Simulation summary

[r2SCAN+SOC] NiPd3 (P63/mmc): orbital contribution to the Pd magnetic moment with spins oriented along the c axis = 0.033 Bohr magnetons
[r²SCAN] Sc4Co2IrCu (R-3m), 193Ir Mössbauer spectrum: ΔE_Q(Ir) = 0.41 mm/s, principal EFG component V_zz at the Ir site = 2.36 ×10²¹ V/m², EFG asymmetry parameter η at the Ir site = 0.89
[r2SCAN+rVV10 with HSE06 band edges] P63/mmc Tb(0001) on P3121 BiPO4(10-10) (remark: this method failed a lab check: a barrier's change between two metals on one substrate; 4f levels left out): n-SBH = 1.25 eV, p-SBH = 3.65 eV
[r2SCAN with HSE06 band edges] tetragonal Pb2ZrTiO6 (P4mm), aluminum-for-titanium substitution, growth conditions giving the lowest defect formation energy (remark: further charges may be stable): formation energy at the VBM for charge state 0 = 1.59 eV
[r²SCAN] hexagonal Ag7Au2 (P-62m), Au-197 Mossbauer data: ΔE_Q(Au) = -0.38 mm/s
[r²SCAN] Ti6PdZn (Pm-3) (remark: With all its spins parallel, the crystal lies 6.2 meV per spin above this order in r2SCAN, which is far more than in the model. So its spins don't follow the model, and none of these values can be relied on): paramagnetic Curie–Weiss temperature = 174 K
[r²SCAN] hexagonal TbRe2 (P63/mmc): first (lowest) plasmon energy = 16.78 eV
[r2SCAN+SOC] naldrettite (Pd2Sb) (remark: The undoped crystal's own electrons and holes change the coefficient by 10 μV/K or more up to 10²¹ per cm³ at 300 K, up to 10²¹ at 600 K and up to 10²¹ at 900 K, and the second set's often at heavier doping and lower temperature too. Those values, of which some even have their sign reversed, hang on the overlap, and on giving electrons and holes the same relaxation time. HSE06 gives these bands no gap): S_undoped(300 K) with DOS scattering = -2 μV/K, S_undoped(600 K) with DOS scattering = -9 μV/K
[r2SCAN+SOC] triclinic KMn(SO4)2 (P-1): orbital moment μ_L of Mn for spins parallel to [−0.76 1 0.53] = -0.025 Bohr magnetons, orbital moment μ_L of Mn for spins parallel to [1 0.84 −0.29] = -0.004 Bohr magnetons
[r²SCAN] tetragonal Ti2Ir (I4/mmm): principal EFG component V_zz at the Ir site = -11.0 ×10²¹ V/m², EFG asymmetry parameter η at the Ir site = 0.00
[r²SCAN] monoclinic Tc2P3 (C2/m): first (lowest) plasmon energy = 23.12 eV, energy width ΔE of the hyperbolic window = 0.01 eV
[r²SCAN] orthorhombic BaVN2 (Cmce): conduction-band polaron mass = 2.8 m_0